Calculated properties

Within mBEEF, an In-for-Sb substitution (In(Sb)) in Sc₃Hf₂Sb₃ [No. 193] (site fraction 1/12) is found to have a DOS within ~0.4 eV of E_F of 0.663 states/eV per atom. A La-for-Sc substitution (La(Sc)) in Sc₂IrNi₃ [No. 166] (site fraction 1/8) was studied in r2SCAN (remark: doubtful: it includes the strain energy of another functional's geometry), where its substitutional energy equals 0.86 eV.